Computed values

InGa5Te3Se3 (Cm, monoclinic)
functional: PET-OMAD-S+D3(BJ) (machine-learned potential)
bulk modulus K: 31 GPa

VReS3Te (P3m1, trigonal)
functional: rVV10
bulk modulus K: 57 GPa

BiSbTe3 (Cm, monoclinic)
functional: LDA
bulk modulus K: 37 GPa

Li2Al2TeSe3 (C2)
functional: PET-OMAD-S (machine-learned potential)
bulk modulus K: 35 GPa